DFT results

Compound	Space group	System	Method	Remark	Result
(101) surface of α-cristobalite SiO2 bearing 2.4 trimethylsiloxy and 2.4 OH groups per square nanometer	-	C atom (in a molecule with no bond to the surface; bonded to 4 C) of intact adsorbed tBuCOOH, adsorption density 0.61 nm⁻²	r2SCAN on r2SCAN+rVV10 geometries	one of several forms of this termination; at best metastable, as a reacted form is lower	net Bader charge of the carbon atom in the ground state 0.07 e; Bader charge of C with the core hole (hole charge included) -1.00 e; ΔN_Bader of the adsorbate (core-hole state minus ground state, overestimates charge transfer) 0.07
non-crystalline HfO2 carrying 6.7 OH per nm² of surface	-	C atom (in C4H10O3P; bonded to 2 H, C and P) of reacted BuPO3H2 (split into C4H10O3P (on Hf) and H (on O)), adsorption density 0.42 nm⁻²	r2SCAN on r2SCAN+rVV10 geometries	one small patch, and a learned potential made the glass; other products may be lower	net Bader charge of the carbon atom in the ground state -0.65 e; Bader charge of C with the core hole (hole charge included) -1.37 e; ΔN_Bader of the adsorbate (core-hole state minus ground state, overestimates charge transfer) 0.12
Ir(111), with a quarter layer of O in fcc hollows (2×2)	-	C atom (in C4CrO4; bonded to O and Cr, and to 2 Ir of the surface) of reacted Cr(CO)6 (split into C4CrO4 (on Ir), CO2 (with O from the slab, with no bond to the surface) and CO (on Ir)), coverage 0.98 per nm²	r2SCAN on r2SCAN+rVV10 geometries	other products may be lower	net Bader charge of the carbon atom in the ground state 0.65 e; Bader charge of C with the core hole (hole charge included) -0.06 e; ΔN_Bader of the adsorbate (core-hole state minus ground state, overestimates charge transfer) 1.00
bare β-Si3N4 (0001) surface	-	C atom (in C5H5; bonded to H and 2 C, and to Si of the surface) of reacted MgCp2 (split into C5H5Mg (on N and Si) and C5H5 (on Si)), adsorption density 0.67 nm⁻²	r2SCAN on r2SCAN+rVV10 geometries	the surface is metastable, as it has a lower form; other products may be lower	net Bader charge of the carbon atom in the ground state -0.72 e; Bader charge of C with the core hole (hole charge included) -1.42 e; ΔN_Bader of the adsorbate (core-hole state minus ground state, overestimates charge transfer) 0.26
4H-SiC	P63mc	S on C's site next to interstitial N, 4H polytype, charge +1, on the C site with 4 Si at 1.88 to 1.90 Å	DFT (r2SCAN)	-	Bader atomic charge at a single C site (distance to defect centre: 2.9 Å) -2.72 e; Bader atomic charge at a single Si site (distance to defect centre: 2.9 Å) 2.72 e; Bader atomic charge at a single C site (distance to defect centre: 3.1 Å) -2.72 e; Bader atomic charge at a single Si site (distance to defect centre: 3.2 Å) 2.72 e; Bader atomic charge at a single C site (distance to defect centre: 3.3 Å) -2.62 e; Bader atomic charge at a single C site (distance to defect centre: 3.5 Å) -2.76 e
H-terminated Si(100)-(2×1) (one H per dimer atom)	-	C atom (in C4H10O2Sb; bonded to 3 H and C; one of 2 alike) of the adsorbed product of the step Si-H* + Sb(OEt)3 → Si-Sb(OEt)2* + EtOH, adsorption density 0.85 nm⁻²	r2SCAN on r2SCAN+rVV10 geometries	the product may have lower forms; less sure, as electrons probably drifted into a level that the hole pulls down	Bader charge of C with the core hole (hole charge included) -1.12 e; ΔN_Bader of the adsorbate (core-hole state minus ground state, overestimates charge transfer) 0.17